Computed values

Q: What does HSE06 hybrid DFT give for the N_Si–H complex near the Si(001)/SiO2 interface (2.8 Å from interface 1 on the Si side) (remark: one site in one model; includes a wider rearrangement of the stack; not checked against measurements)?
A: The binding energy referenced to interstitial hydrogen 7.1 Å inside the silicon (positive when bound, Fermi level at the silicon valence band edge) is 1.68 eV, the energy released on capture of an interstitial H atom from 7.1 Å inside the Si with the Fermi level midway between the VBM and CBM of Si is 2.31 eV and the energy cost of moving the bound H to an interstitial site 7.1 Å into the Si when the Fermi level lies at the Si conduction band minimum (CBM) is 1.64 eV.